Calculated properties

When Co6InO8 (I4/mmm) is calculated with PBE+U, the volume is 13.8 Å³ per atom.

When Ti3MoN2 (Imm2, No. 44) is calculated with r2SCAN, the volume is 12.5 Å³ per atom.

When In3Al3N5P (P3m1, No. 156) (-0.75% biaxial strain in the (0001) plane) is calculated with PBEsol, the volume is 14.2 Å³ per atom.

We ran LAK on PbZnSSe (P3m1, No. 156) and found that its volume is 29.1 Å³ per atom.

We ran PET-OMat-S (machine-learned potential) on SrNb2C2 (P2/m, No. 10) and found that its volume is 17.6 Å³ per atom.

We ran r2SCAN on LuAlGa2O6 (Cm, No. 8) and found that its volume is 11.8 Å³ per atom.

When GeSi5 (P3m1, No. 156) is calculated with PBEsol, the volume is 20.6 Å³ per atom.

When Dy2Ni3Si6 (Cmmm, No. 65) is calculated with PBE, the volume is 16.0 Å³ per atom.